Crystal, Symmetry, Case, Functional, Remark, Substitutional energy [eV]
Al5GaAs3Sb3, "Pmm2, orthorhombic", "Sn incorporated on the Sb sublattice (Sn(Sb)) (site 1 of 3), site fraction 1/6", GGA-PBEsol, doubtful, 0.91
Zr4AlN3, P63/mmc, "O substituting for N (site 1 of 2), 1 in 18", GGA-PBEsol, -, -1.34
Ni3NbSe4, "P-43m, cubic", "Cu incorporated on the Ni sublattice (Cu(Ni)), site fraction 1/12", r2SCAN meta-GGA, -, -0.13
Pt4S4SeTe3, Cm, "P substituting for S (site 1 of 3), 1 in 12", r2SCAN meta-GGA, doubtful: it includes the strain energy of another functional's geometry, 0.22
langasite-type Fe3Sr3Si2SbO14, -, "Zn incorporated on the Fe sublattice (Zn(Fe)), site fraction 1/6", BEEF-vdW, not the ground state; doubtful: it includes the strain energy of another functional's geometry, 0.73
In3Ca2, "Fdd2, orthorhombic", "Pb incorporated on the In sublattice (Pb(In)) (site 1 of 2), site fraction 1/18", GGA-PBEsol, -, -0.02
rock-salt TiC, "Fm-3m, cubic", "Cr incorporated on the Ti sublattice (Cr(Ti)), site fraction 1/16", r2SCAN meta-GGA, -, 2.82
Zn2Pt7Sr3, "C2/m, monoclinic", "Ni incorporated on the Zn sublattice (Ni(Zn)), site fraction 1/6", GGA-PBEsol, -, 0.89
YSc4In3N8, Pm, "O substituting for N (site 5 of 8), 1 in 16", HSE06 hybrid DFT, doubtful: it includes the strain energy of another functional's geometry, -2.14
Ga4PdPt3Y2, "C222, orthorhombic", "Al incorporated on the Ga sublattice (Al(Ga)) (site 2 of 3), site fraction 1/12", r2SCAN meta-GGA, -, -0.42
GeO2, "I-4, tetragonal", "N incorporated on the O sublattice (N(O)) (site 2 of 2), site fraction 1/24", r2SCAN meta-GGA, -, 4.64
Al5Cu7Ti, "C2, monoclinic", "Si incorporated on the Al sublattice (Si(Al)) (next to 6 Cu), site fraction 1/10", DFT-LDA, doubtful: it includes the strain energy of another functional's geometry, 0.00